Simulation summary

| Formula | Space group | Functional | Density of states within about 0.4 eV of the Fermi level [states/eV per atom] |
|---|---|---|---|
| Y2Ir3Ga | No. 194 | HISS | 0.399 |